First-principles data

GGA-PBEsol gives CsRh₄Ge₃ (P4/mmm) a formation energy from the elements of -0.39 eV/atom.
r2SCAN meta-GGA gives MgAl₄As₄S (R3m) a theoretical band gap of 1.64 eV.
r2SCAN meta-GGA predicts that NaTa12Nb4W5TeSe (P4/nmm) has an elongation of the equilibrium crystal shape of 1, a flatness of the equilibrium crystal shape of 5.94, a relative area of the most exposed facet family in the Wulff construction of 76 %, an average surface energy of the equilibrium crystal shape of 0.78 J/m², an energy of formation of a 5 nm nanocrystal of 0.017 eV/atom and a sphericity of the equilibrium crystal shape of 0.56.
r2SCAN meta-GGA gives K3BiO (P1) a shear elastic modulus of 6 GPa and an elastic modulus (E) of 16 GPa.
r2SCAN+rVV10 predicts that Rh₄Ti₃Te₄ (I4̄2m) has a formation energy from the elements of -0.82 eV/atom.
r2SCAN meta-GGA predicts that Tm3Ru (Pnma) has a density of 10.16 g/cm^3, an energy relative to competing phases of -17 meV/atom and an electronic density of states at the Fermi level N(E_F) of 0.54 per eV per atom.
the Bethe-Salpeter equation (on r2SCAN's bands, from G0W0's gap) predicts that antifluorite K2O (Fm-3m) (gap: G0W0) has a theoretical optical gap (first bright exciton, based on the G₀W₀ band gap) of 3.47 eV.
In the lab, Fe2TiO4 (ulvöspinel, Fd-3m) shows a formation enthalpy of -1497.5 kJ/mol (298 K). r2SCAN+U predicts that Fe₂TiO₄ (C2/m) has a formation energy from the elements of -2.25 eV/atom.
r2SCAN+rVV10 predicts that the (10-2) surface of Bi2Cr5O18 (P1) (remark: from the mean of two faces 0.3 eV apart) has a depth of the conduction band minimum below the vacuum level in semilocal DFT of 5.68 eV and an ionization potential (semilocal DFT) of 7.84 eV.
r2SCAN+D4 predicts that Bi₃SCl₇ (P3m1) has a density of 4.48 g/cm^3 and an energy relative to competing phases of 27 meV/atom.
r2SCAN+U, with faces that a learned potential relaxed and DFT didn't predicts that orthorhombic CuGeO₃ has a formation energy of a 5 nm nanoparticle from MLIP-relaxed slabs (no DFT relaxation) of -1.382 eV/atom.
r2SCAN+rVV10 predicts that YAcS₃ (Pnma) has an atomic volume of 26.2 Å³ per atom.